| Compound | System | Theory | Remark | Result |
|---|---|---|---|---|
| amorphous InGaZnO4 of low density (5.24 g/cm³) | O atom (bonded to 2 In and 1 Ga at 1.83 to 2.11 Å), defect-free, quenched sample 1 | LAK on r²SCAN geometries | such values missed their lab check; a learned potential made the glass | NQCC C_Q for ¹⁷O 5.52 MHz |
| amorphous In-Ga-Zn oxide (In:Ga:Zn = 2:1:1) | O atom (bonded to 1 In, 1 Ga and 1 Zn at 1.81 to 2.09 Å), defect-free, quenched sample 2 | HSE06 on r²SCAN geometries | such values missed their lab check; a learned potential made the glass | NQCC C_Q for ¹⁷O 6.10 MHz |
| a-InGaZnO (In:Ga:Zn = 3:1:2) | O atom (bonded to 2 In and 1 Ga at 1.83 to 2.11 Å), sample 5, generated by quenching, no defect introduced | r²SCAN with semicore states | such values missed their lab check; a learned potential made the glass | NQCC C_Q for ¹⁷O 4.63 MHz |
| amorphous oxide of In and Ga in the atomic ratio 1:1 | O atom (bonded to 2 In and 1 Ga; 3.34 Å from the defect) at an O vacancy holding one H (charge +1; as H on metal; the missing O was bonded to 3 In; nearest metals In at 2.0 Å, In at 2.1 Å, In at 2.5 Å, Ga at 3.2 Å and In at 3.5 Å) | DFT-r2SCAN | such values missed their lab check; a learned potential made the glass | NQCC C_Q for ¹⁷O 3.52 MHz; η (EFG) 0.27 |
| amorphous In-Zn oxide (In:Zn = 1:3) | O atom (bonded to 1 In and 3 Zn at 1.95 to 2.11 Å), defect-free, quenched sample 4 | LAK on r²SCAN geometries | such values missed their lab check; a learned potential made the glass | NQCC C_Q for ¹⁷O -1.73 MHz |
| amorphous oxide of In and Zn in the atomic ratio 1:5 | O atom (bonded to 4 Zn at 1.95 to 2.33 Å), sample 2, generated by quenching, no defect introduced | HSE06 on r²SCAN geometries | such values missed their lab check; a learned potential made the glass | NQCC C_Q for ¹⁷O 3.09 MHz |
| amorphous In-Ga-Zn oxide (In:Ga:Zn = 4:2:3) | O atom (bonded to 4 In at 2.12 to 2.27 Å), defect-free, quenched sample 4 | DFT-r2SCAN | such values missed their lab check; a learned potential made the glass | NQCC C_Q for ¹⁷O -3.40 MHz; η (EFG) 0.30 |
| a-InGaZnO (In:Ga:Zn = 1:3:2) | O atom (bonded to 2 In and 1 Ga; to 2 In, 1 Ga and 1 Zn without the defect; 3.05 Å from the defect) at interstitial H (charge +1; as a hydroxyl; nearest metals Ga at 2.5 Å, Ga at 2.6 Å, In at 2.9 Å, In at 3.3 Å and Zn at 3.5 Å) | LAK on r²SCAN geometries | such values missed their lab check; a learned potential made the glass | NQCC C_Q for ¹⁷O 4.76 MHz |
| amorphous In-Zn oxide (In:Zn = 2:1) | O atom (bonded to 4 In; to 3 In without the defect; 2.63 Å from the defect) at an O vacancy holding two H (charge 0; as two H on metals; the missing O was bonded to 4 In; nearest metals In at 2.1 Å, In at 2.2 Å, In at 2.7 Å, In at 3.0 Å and In at 3.5 Å) | DFT-r2SCAN | such values missed their lab check; a learned potential made the glass; the structure isn't a minimum in HSE06 | NQCC C_Q for ¹⁷O 1.39 MHz; η (EFG) 0.49 |
| a-InGaZnO (In:Ga:Zn = 2:2:1) | O atom (bonded to 4 In; 2.81 Å from the defect) at interstitial H (charge +1; as a hydroxyl; nearest metals In at 2.6 Å, Ga at 2.6 Å, In at 2.7 Å, Ga at 2.7 Å and Ga at 3.0 Å) | DFT-r2SCAN | such values missed their lab check; a learned potential made the glass | NQCC C_Q for ¹⁷O 1.35 MHz; η (EFG) 0.60 |
| amorphous Ga$_2$O$_3$ (a-Ga$_2$O$_3$) | O atom (bonded to 3 Ga at 1.85 to 2.02 Å), sample 2, generated by quenching, no defect introduced | r²SCAN with semicore states | such values missed their lab check; a learned potential made the glass | NQCC C_Q for ¹⁷O 5.41 MHz |
| a-InGaZnO (In:Ga:Zn = 5:1:6) | O atom (bonded to 1 In and 3 Zn; to 3 Zn without the defect; 3.23 Å from the defect) at interstitial H (charge -1; as a hydroxyl; nearest metals Zn at 2.3 Å, Zn at 2.4 Å, Zn at 2.8 Å, Zn at 2.8 Å and In at 2.8 Å) | DFT-r2SCAN | such values missed their lab check; a learned potential made the glass; it may ionize in a larger cell; metals trap two of the electrons, and in HSE06 such forms are almost never as stable as charge +1; includes a lasting rearrangement of the glass | NQCC C_Q for ¹⁷O -1.97 MHz; η (EFG) 0.25 |
| a-InGaZnO (In:Ga:Zn = 1:3:6) | O atom (bonded to 1 Ga and 2 Zn; 2.95 Å from the defect) at interstitial H (charge -1; as H on metal; nearest metals Zn at 1.6 Å, Zn at 1.6 Å, In at 2.7 Å, Zn at 3.1 Å and Zn at 3.2 Å) | DFT-r2SCAN | such values missed their lab check; a learned potential made the glass; usually not the lowest form at this charge; includes a lasting rearrangement of the glass | NQCC C_Q for ¹⁷O 5.28 MHz; η (EFG) 0.05 |
| a-InGaZnO (In:Ga:Zn = 3:1:1) | O atom (bonded to 3 In and 1 Ga; to 2 In and 1 Ga without the defect; 2.85 Å from the defect) at an O vacancy (charge 0; the missing O was bonded to 3 In and 1 Ga; nearest metals In at 2.1 Å, In at 2.1 Å, Ga at 2.2 Å, In at 2.4 Å and In at 2.6 Å) | HSE06 on r²SCAN geometries | such values missed their lab check; a learned potential made the glass; it may ionize in a larger cell | NQCC C_Q for ¹⁷O 2.03 MHz |
| a-InGaZnO (In:Ga:Zn = 1:2:1) | O atom (bonded to 2 Ga and 1 Zn; 3.70 Å from the defect) at interstitial H (charge -1; as H on metal; nearest metals In at 1.8 Å, In at 2.6 Å, In at 3.2 Å, In at 3.4 Å and Ga at 3.4 Å) | DFT-r2SCAN | such values missed their lab check; a learned potential made the glass; usually not the lowest form at this charge; the sign means little, as η is near 1 | NQCC C_Q for ¹⁷O -5.14 MHz; η (EFG) 0.94 |
| a-InGaZnO (In:Ga:Zn = 1:1:4) | O atom (bonded to 4 Zn; 2.08 Å from the defect) at interstitial H (charge +1; as a hydroxyl; nearest metals Zn at 2.3 Å, Zn at 2.4 Å, Zn at 2.5 Å, Zn at 2.6 Å and In at 2.7 Å) | DFT-r2SCAN | such values missed their lab check; a learned potential made the glass | NQCC C_Q for ¹⁷O 1.93 MHz; η (EFG) 0.86 |